DFT results

Calculations on monoclinic Hf₂TiO₆ in C2/m, No. 12 with hybrid DFT (HSE06) yield a calculated smallest direct band-gap energy Eg,dir of 4.79 eV.